a-InGaZnO<sub>4</sub> (low density, 5.24 g/cc), Ga atom (bonded to 4 O; 3.96 Å from the defect) at interstitial H (charge -1; as a hydroxyl; nearest metals Ga at 2.5 Å, In at 2.6 Å, Zn at 2.8 Å, In at 3.0 Å and In at 3.1 Å)
functional: r²SCAN
remark: such values missed their lab check; a learned potential made the glass; metals trap two of the electrons, and in HSE06 such forms are almost never as stable as charge +1
⁷¹Ga quadrupole coupling C_Q (eQV_zz/h): -14.2 MHz
electric-field-gradient (EFG) asymmetry η: 0.46